{"compound": "orthorhombic BaIn2O4", "space_group": "Pnma, No. 62", "method": "r²SCAN", "O 2p orbital occupancy per atom": 5.1, "band center ε_2p − E_VBM of occupied O states [eV]": -1.50}
{"compound": "triclinic C18H12F3NO3", "space_group": "P-1, No. 2", "method": "r²SCAN+rVV10", "C 2p orbital occupancy per atom": 2.6, "band center ε_2p − E_VBM of occupied C states [eV]": -4.69, "H 1s orbital occupancy per atom": 0.7, "band center ε_1s − E_VBM of occupied H states [eV]": -5.29, "O 2p orbital occupancy per atom": 4.5, "band center ε_2p − E_VBM of occupied O states [eV]": -3.91}
{"compound": "tetragonal LaMgZnGa2", "space_group": "I-4m2, No. 119", "method": "r²SCAN", "Ga 4s orbital occupancy per atom": 1.3, "occupied Ga 4s band center relative to the Fermi level [eV]": -6.51, "Ga 4p orbital occupancy per atom": 2.8, "occupied Ga 4p band center relative to the Fermi level [eV]": -2.21}
{"compound": "Cr4Al13Ge4", "space_group": "F-43m", "method": "r²SCAN", "Cr 3d orbital occupancy per atom": 5.6, "occupied Cr 3d band center relative to the Fermi level [eV]": -2.07, "Al 3p orbital occupancy per atom": 2.0, "occupied Al 3p band center relative to the Fermi level [eV]": -4.35, "Ge 4s orbital occupancy per atom": 1.2, "occupied Ge 4s band center relative to the Fermi level [eV]": -9.44}
{"compound": "RbTl2AgBr4", "space_group": "Cmcm", "method": "r²SCAN+rVV10", "Rb 4p orbital occupancy per atom": 6.0, "band center ε_4p − E_VBM of occupied Rb states [eV]": -10.27, "Tl 6s orbital occupancy per atom": 2.0, "band center ε_6s − E_VBM of occupied Tl states [eV]": -3.79, "Tl 6p orbital occupancy per atom": 0.9, "Ag 4d orbital occupancy per atom": 9.9}
{"compound": "trigonal Rb3KMg2H8", "space_group": "P-3m1, No. 164", "method": "r²SCAN", "Rb 4p orbital occupancy per atom": 6.0, "band center ε_4p − E_VBM of occupied Rb states [eV]": -10.06, "K 3p orbital occupancy per atom": 6.0, "band center ε_3p − E_VBM of occupied K states [eV]": -12.40, "H 1s orbital occupancy per atom": 1.6, "band center ε_1s − E_VBM of occupied H states [eV]": -0.72}
{"compound": "Mo2Co3Si Laves phase", "method": "r²SCAN", "Mo 4d orbital occupancy per atom": 5.3, "occupied Mo 4d band center relative to the Fermi level [eV]": -2.72, "Co 3d orbital occupancy per atom": 7.8, "occupied Co 3d band center relative to the Fermi level [eV]": -2.32, "Si 3p orbital occupancy per atom": 3.0, "occupied Si 3p band center relative to the Fermi level [eV]": -4.62}
{"compound": "monoclinic CsKBeBr4", "space_group": "P2_1/m, No. 11", "method": "r²SCAN+rVV10", "Cs 5p orbital occupancy per atom": 6.0, "band center ε_5p − E_VBM of occupied Cs states [eV]": -6.54, "K 3p orbital occupancy per atom": 6.0, "band center ε_3p − E_VBM of occupied K states [eV]": -11.84, "Br 4p orbital occupancy per atom": 5.5, "band center ε_4p − E_VBM of occupied Br states [eV]": -1.17}
{"compound": "triclinic Li2AgP4O12", "space_group": "P-1, No. 2", "method": "r²SCAN", "Ag 4d orbital occupancy per atom": 9.4, "band center ε_4d − E_VBM of occupied Ag states [eV]": -3.01, "P 3p orbital occupancy per atom": 1.1, "band center ε_3p − E_VBM of occupied P states [eV]": -6.48, "O 2p orbital occupancy per atom": 5.0, "band center ε_2p − E_VBM of occupied O states [eV]": -3.65}
{"compound": "rhombohedral Ti4Fe8GeSi3", "space_group": "R-3m, No. 166", "method": "r²SCAN", "Ge 4p orbital occupancy per atom": 3.2, "band center ε_4p − E_VBM of occupied Ge states [eV]": -4.55, "Si 3p orbital occupancy per atom": 3.1, "band center ε_3p − E_VBM of occupied Si states [eV]": -4.46}
{"compound": "orthorhombic LaCe2Pd2Cu2Si4", "space_group": "Immm, No. 71", "method": "r²SCAN", "Ce 4f orbital occupancy per atom": 1.1, "occupied Ce 4f band center relative to the Fermi level [eV]": -0.37, "Pd 4d orbital occupancy per atom": 9.2, "occupied Pd 4d band center relative to the Fermi level [eV]": -3.62, "Cu 3d orbital occupancy per atom": 9.7, "occupied Cu 3d band center relative to the Fermi level [eV]": -3.55}
{"compound": "tetragonal Sc4IrPd3", "space_group": "P4/mmm, No. 123", "method": "r²SCAN", "Sc 3d orbital occupancy per atom": 1.8, "occupied Sc 3d band center relative to the Fermi level [eV]": -2.69, "Ir 5d orbital occupancy per atom": 8.1, "occupied Ir 5d band center relative to the Fermi level [eV]": -3.23, "Pd 4d orbital occupancy per atom": 9.3, "occupied Pd 4d band center relative to the Fermi level [eV]": -3.72}
{"compound": "tetragonal Cu2NiInS4", "space_group": "I-42m, No. 121", "method": "r²SCAN", "Cu 3d orbital occupancy per atom": 9.6, "occupied Cu 3d band center relative to the Fermi level [eV]": -2.25, "Ni 3d orbital occupancy per atom": 8.5, "occupied Ni 3d band center relative to the Fermi level [eV]": -2.72, "In 5s orbital occupancy per atom": 1.0, "occupied In 5s band center relative to the Fermi level [eV]": -6.89}
{"compound": "rhombohedral HgZnSeS", "space_group": "R3m, No. 160", "method": "r²SCAN+rVV10", "Hg 5d orbital occupancy per atom": 10, "band center ε_5d − E_VBM of occupied Hg states [eV]": -6.49, "Zn 3d orbital occupancy per atom": 10, "band center ε_3d − E_VBM of occupied Zn states [eV]": -6.54, "Se 4p orbital occupancy per atom": 5.1, "band center ε_4p − E_VBM of occupied Se states [eV]": -2.63}
{"compound": "monoclinic ScMo2O6", "space_group": "P2_1, No. 4", "method": "r²SCAN+U", "Sc 3d orbital occupancy per atom": 1.1, "band center ε_3d − E_VBM of occupied Sc states [eV]": -4.16, "Mo 4d orbital occupancy per atom": 3.6, "band center ε_4d − E_VBM of occupied Mo states [eV]": -4.28, "O 2p orbital occupancy per atom": 4.9, "band center ε_2p − E_VBM of occupied O states [eV]": -3.91}
{"compound": "triclinic Zn2V4O9", "space_group": "P-1, No. 2", "method": "r²SCAN+U", "Zn 3d orbital occupancy per atom": 9.9, "band center ε_3d − E_VBM of occupied Zn states [eV]": -6.25, "V 3d orbital occupancy per atom": 3.0, "band center ε_3d − E_VBM of occupied V states [eV]": -3.43, "O 2p orbital occupancy per atom": 5.0, "band center ε_2p − E_VBM of occupied O states [eV]": -4.77}
{"compound": "tetragonal YZnPO", "space_group": "P4/nmm, No. 129", "method": "r²SCAN", "Y 4d orbital occupancy per atom": 1.4, "band center ε_4d − E_VBM of occupied Y states [eV]": -4.33, "Zn 3d orbital occupancy per atom": 10, "band center ε_3d − E_VBM of occupied Zn states [eV]": -7.40, "P 3p orbital occupancy per atom": 4.5, "band center ε_3p − E_VBM of occupied P states [eV]": -2.69}
{"compound": "monoclinic Nb2V4Mo3", "space_group": "C2/m, No. 12", "method": "r²SCAN", "Nb 4d orbital occupancy per atom": 4.3, "occupied Nb 4d band center relative to the Fermi level [eV]": -2.09, "V 3d orbital occupancy per atom": 3.9, "occupied V 3d band center relative to the Fermi level [eV]": -1.43, "Mo 4d orbital occupancy per atom": 5.3, "occupied Mo 4d band center relative to the Fermi level [eV]": -2.19}
{"compound": "cubic La4PdAl12", "space_group": "Im-3m, No. 229", "method": "r²SCAN", "Al 3p orbital occupancy per atom": 2.0, "occupied Al 3p band center relative to the Fermi level [eV]": -2.91}
{"compound": "tetragonal MgVPd6", "space_group": "P4/mmm, No. 123", "method": "r²SCAN", "V 3d orbital occupancy per atom": 3.7, "occupied V 3d band center relative to the Fermi level [eV]": -2.17, "Pd 4d orbital occupancy per atom": 9.4, "occupied Pd 4d band center relative to the Fermi level [eV]": -2.86}
{"compound": "cubic CuAuSb", "space_group": "F-43m, No. 216", "method": "r²SCAN", "Cu 3d orbital occupancy per atom": 9.7, "occupied Cu 3d band center relative to the Fermi level [eV]": -3.40, "Au 5d orbital occupancy per atom": 9.7, "occupied Au 5d band center relative to the Fermi level [eV]": -4.65, "Sb 5s orbital occupancy per atom": 1.8, "occupied Sb 5s band center relative to the Fermi level [eV]": -9.60}
{"compound": "BaSn2BrF5", "space_group": "P4/nmm", "method": "r²SCAN", "Ba 5p orbital occupancy per atom": 5.9, "band center ε_5p − E_VBM of occupied Ba states [eV]": -11.71, "Sn 5s orbital occupancy per atom": 1.8, "band center ε_5s − E_VBM of occupied Sn states [eV]": -4.00, "Sn 5p orbital occupancy per atom": 0.9, "band center ε_5p − E_VBM of occupied Sn states [eV]": -4.08}
{"compound": "tetragonal Rh2In2Sn", "space_group": "P4/mbm, No. 127", "method": "r²SCAN", "Sn 5s orbital occupancy per atom": 1.3, "occupied Sn 5s band center relative to the Fermi level [eV]": -8.00, "Sn 5p orbital occupancy per atom": 2.3, "occupied Sn 5p band center relative to the Fermi level [eV]": -4.04}
{"compound": "TiO(IO3)2", "space_group": "Cmc21", "method": "r²SCAN+rVV10", "Ti 3d orbital occupancy per atom": 2.0, "band center ε_3d − E_VBM of occupied Ti states [eV]": -3.23, "I 5p orbital occupancy per atom": 2.2, "band center ε_5p − E_VBM of occupied I states [eV]": -5.40, "O 2p orbital occupancy per atom": 4.9, "band center ε_2p − E_VBM of occupied O states [eV]": -2.65}
{"compound": "trigonal PtCr2Te6", "space_group": "P-31m, No. 162", "method": "r²SCAN+rVV10", "Te 5p orbital occupancy per atom": 4.2, "occupied Te 5p band center relative to the Fermi level [eV]": -2.81}
{"compound": "rhombohedral LaYPSe", "space_group": "R3m, No. 160", "method": "r²SCAN+rVV10", "Se 4p orbital occupancy per atom": 4.6, "occupied Se 4p band center relative to the Fermi level [eV]": -4.38}
{"compound": "monoclinic Cs3Ba2UTe6", "space_group": "C2/m, No. 12", "method": "r²SCAN+rVV10", "Cs 5p orbital occupancy per atom": 6.0, "band center ε_5p − E_VBM of occupied Cs states [eV]": -8.23, "Ba 5p orbital occupancy per atom": 6.0, "band center ε_5p − E_VBM of occupied Ba states [eV]": -12.53, "U 6d orbital occupancy per atom": 2.6, "U 5f orbital occupancy per atom": 2.9}
{"compound": "monoclinic AcBiO4", "space_group": "P2_1/c, No. 14", "method": "r²SCAN", "Ac 5f orbital occupancy per atom": 0.4, "band center ε_5f − E_VBM of occupied Ac states [eV]": -1.55, "O 2p orbital occupancy per atom": 4.9, "band center ε_2p − E_VBM of occupied O states [eV]": -1.57}
{"compound": "tetragonal La2NiRh3Si4", "space_group": "P-4m2, No. 115", "method": "r²SCAN", "Rh 4d orbital occupancy per atom": 8.4, "occupied Rh 4d band center relative to the Fermi level [eV]": -3.03, "Si 3p orbital occupancy per atom": 2.8, "occupied Si 3p band center relative to the Fermi level [eV]": -3.43}
{"compound": "Cu14AuZn", "space_group": "Amm2", "method": "r²SCAN", "Cu 3d orbital occupancy per atom": 9.8, "occupied Cu 3d band center relative to the Fermi level [eV]": -2.98, "Au 5d orbital occupancy per atom": 9.7, "occupied Au 5d band center relative to the Fermi level [eV]": -5.58, "Zn 3d orbital occupancy per atom": 10, "occupied Zn 3d band center relative to the Fermi level [eV]": -7.84}
{"compound": "Nd5Ir3", "space_group": "P4/ncc", "method": "r²SCAN", "Nd 5d orbital occupancy per atom": 2.2, "occupied Nd 5d band center relative to the Fermi level [eV]": -2.32, "Ir 5d orbital occupancy per atom": 8.1, "occupied Ir 5d band center relative to the Fermi level [eV]": -2.52}
{"compound": "monoclinic YAu2Sn2", "space_group": "P2_1/m, No. 11", "method": "r²SCAN", "Y 4d orbital occupancy per atom": 2.1, "occupied Y 4d band center relative to the Fermi level [eV]": -2.77, "Au 5d orbital occupancy per atom": 9.6, "occupied Au 5d band center relative to the Fermi level [eV]": -5.07, "Sn 5s orbital occupancy per atom": 1.6, "occupied Sn 5s band center relative to the Fermi level [eV]": -7.33}